DFT results

PBEsol gives Pd2GeSi (P21/m) a DOS within ~0.4 eV of E_F of 0.268 states/eV per atom, a Voigt–Reuss–Hill shear modulus of 58.70 GPa and a Young's modulus (Voigt–Reuss–Hill average) of 156.5 GPa.

LDA gives Cu substituting for Au (9-fold site) in RbAu4In6 (P-6m2) (12.5% Cu) a DOS within ~0.4 eV of E_F of 0.328 states/eV per atom.

PBE predicts that carbon incorporated on the nitrogen sublattice (CN) (next to 4 Hf and 2 Zr) in HfZr2N3 (#139) (16.7% C-doped) has a DOS within ~0.4 eV of E_F of 0.296 states/eV per atom.

PBEsol gives a neutral Hf vacancy in HfTi3N4 (P4/mmm) (32-atom cell) a DOS within ~0.4 eV of E_F of 0.363 states/eV per atom.

PBE gives a neutral native oxygen interstitial (O_i) in CuIn2O4 (#227) (calculated in a cell of 28 atoms) (remark: doubtful) a DOS within ~0.4 eV of E_F of 0.386 states/eV per atom and a spin polarisation near the Fermi level of -54.60 %.

r2SCAN predicts that AlBAsSb (#160) has a DOS within ~0.4 eV of E_F of 0.137 states/eV per atom.

r2SCAN predicts that HfTi2N3 (#139) has a DOS within ~0.4 eV of E_F of 0.362 states/eV per atom.

LDA gives NbWAlC (P-6m2) a DOS within ~0.4 eV of E_F of 0.446 states/eV per atom.

BLYP predicts that NbWTe4 (#187) (remark: doubtful: the average over energy may be far from the value at the Fermi level itself, and can even change the other way) has a DOS within ~0.4 eV of E_F of 0.470 states/eV per atom.

PBE+D3(BJ) gives Se substituting for S (site 1 of 3) in NbWS3Te (P3m1) (1 in 12) (remark: doubtful) a DOS within ~0.4 eV of E_F of 0.503 states/eV per atom.

LDA predicts that B4N2AsP (#1) has a DOS within ~0.4 eV of E_F of 0.137 states/eV per atom.

r2SCAN predicts that A15 Nb3Sn (Pm-3n) (remark: doubtful) has a DOS within ~0.4 eV of E_F of 0.994 states/eV per atom.

PBE gives a neutral magnesium-site vacancy (VMg) (site 1 of 2) in Mg2Ag3In3 (#187) (calculated in a cell of 24 atoms) (remark: doubtful) a DOS within ~0.4 eV of E_F of 0.339 states/eV per atom.

PBE gives a sheet of NbMoSe4 (remark: doubtful) a DOS within ~0.4 eV of E_F of 0.546 states/eV per atom.

LDA gives Co3IrGa12 (#38) a DOS within ~0.4 eV of E_F of 0.354 states/eV per atom.

PBE predicts that a neutral gallium-site vacancy (VGa) in A15 Mo3Ga (calculated in a cell of 32 atoms) has a DOS within ~0.4 eV of E_F of 0.497 states/eV per atom.

PW91 gives a neutral tin-on-germanium antisite (SnGe) in Sn4C3Ge (#160) (calculated in a cell of 32 atoms) a DOS within ~0.4 eV of E_F of 0.185 states/eV per atom.

AM05 gives a neutral Ti vacancy in TiReSi (P-62m) (27-atom cell) a DOS within ~0.4 eV of E_F of 0.514 states/eV per atom.

PBEsol gives Hg2Ba4CoCuO8 (I4/mmm) a DOS within ~0.4 eV of E_F of 0.383 states/eV per atom, a spin polarisation near the Fermi level of -62.01 %, a maximum site-projected spin moment of 1.560 μ_B and an energy of mixing ΔE_mix (reference states: HgBa2CuO4 and HgBa2CoO4, both in space group P4/mmm) of 12.46 meV/atom.

PW91 predicts that a neutral hafnium-site vacancy (VHf) in Hf2S (#194) (calculated in a cell of 24 atoms) has a DOS within ~0.4 eV of E_F of 0.508 states/eV per atom.

r2SCAN+rVV10 predicts that Rh2Ni3Al10 (#123) has a DOS within ~0.4 eV of E_F of 0.395 states/eV per atom.

PBE+D3(BJ) predicts that Ti2Pt3Se10 (#164) has a DOS within ~0.4 eV of E_F of 0.305 states/eV per atom.

LAK predicts that sulfur incorporated on the nitrogen sublattice (SN) (site 1 of 2) in Ga3N2As (#156) (1 out of 8) has a DOS within ~0.4 eV of E_F of 0.096 states/eV per atom.

PBEsol predicts that hafnium incorporated on the zirconium sublattice (HfZr) in ZrTaN2 (#187) (1 out of 9) has a DOS within ~0.4 eV of E_F of 0.357 states/eV per atom.